First-principles data

* ordered Sc₀.₂In₀.₆Al₀.₂N (space group Imm2): LDA electron effective mass m* 0.13 m₀
* Sr₂Cu₂SSeF₂ (space group P4mm): PBEsol electron effective mass m* 0.28 m₀
* MgSn₂O₃ (space group Pmmn), isolated sheet, 2-layer: r2SCAN+D3(BJ) electron effective mass m* 0.48 m₀
* MgB₂F₈ (space group C2/m): r2SCAN+D3(BJ) electron effective mass m* 0.64 m₀
* SrAgTaS₄ (space group P2₁/m): r2SCAN+D3(BJ)-ATM+SOC electron effective mass m* 1.37 m₀
* Cs₂HOCl (space group P2₁/m): HISS electron effective mass m* 0.42 m₀
* SrCrO4 (space group I41/a): MS1 electron effective mass m* 2.22 m₀
* Ba₃EuH₄Cl₄ (space group I4mm): r²SCAN electron effective mass m* 0.56 m₀
* Ba₂NiB₂O₆ (space group C2/m): r²SCAN electron effective mass m* 2.00 m₀
* WSTe (space group R3m), isolated sheet, 1L nanosheet: MGGAC (remark: doubtful) electron effective mass m* 0.48 m₀
* Li₄CuNCl₂ (space group Immm): r²SCAN (remark: doubtful) electron effective mass m* 0.46 m₀
* CsRbNaYCl₆ (space group F-43m): LDA electron effective mass m* 1.12 m₀
* La2PbI2 (space group P-3m1), sheet, 2 layers: rVV10 (remark: doubtful: the gap is so narrow that the bands may be inverted) electron effective mass m* 0.23 m₀
* Al₂S₂Se (space group C2/m): r2SCAN+D3(BJ) electron effective mass m* 0.59 m₀
* K3Na3Cd3Sn2PbS12 (space group C2): MS2 electron effective mass m* 0.50 m₀
* Ag₂CdGeSe₃Te (space group Cm): HISS electron effective mass m* 0.12 m₀
* Au₃Al₃SeS₅ (space group Cm): PBEsol+D3(BJ) electron effective mass m* 0.33 m₀
* ordered Rb₀.₅Li₀.₅Br (space group Immm): r²SCAN electron effective mass m* 0.39 m₀
* Sc₄LiAg₃Se₈ (space group I-4): r²SCAN (remark: doubtful) electron effective mass m* 0.83 m₀
* GeO (space group Imm2), isolated sheet, 4-layer: rVV10 electron effective mass m* 0.69 m₀
* In2V2O7 (space group C2/m): EV93 (remark: doubtful: the gap is so narrow that the bands may be inverted) electron effective mass m* 0.81 m₀
* In₃As₂Sb (space group Cmc2₁): HISS electron effective mass m* 0.03 m₀
* BaCuAs (space group P2₁3): r2SCAN+SOC electron effective mass m* 0.55 m₀
* CdHg2Zn2Se5 (space group I-4m2): r²SCAN electron effective mass m* 0.05 m₀
* Cs₂AgRhF₆ (space group Fm-3m): PBEsol electron effective mass m* 0.89 m₀
* Ag2Ga2STe3 (space group C2): OFR2 electron effective mass m* 0.08 m₀
* Ta₃V₃N₁₀ (space group Amm2): rMS-RPBEl (remark: doubtful) electron effective mass m* 0.60 m₀
* MgCdSeTe (space group Cc): PBEsol electron effective mass m* 0.13 m₀
* ordered CsNa₀.₅Li₀.₅Te₀.₇₅Se₀.₂₅ (space group Fmm2): LDA electron effective mass m* 0.22 m₀
* ZnBi₂F₁₂ (space group P-1): rVV10 electron effective mass m* 0.74 m₀
* BiSbS₃ (space group C2/m): HSE06+D3(BJ) electron effective mass m* 0.24 m₀
* Mg₄SnSe₅ (space group Imm2): r2SCAN+rVV10 electron effective mass m* 0.72 m₀